Simulation summary

ordered MnSb₀.₇₅As₀.₂₅ (space group P-6m2, hexagonal) by PW91 (remark: doubtful: it includes the strain energy of another functional's geometry) -> mixing enthalpy with respect to P63/mmc MnSb and P63/mmc MnAs 29.25 meV atom⁻¹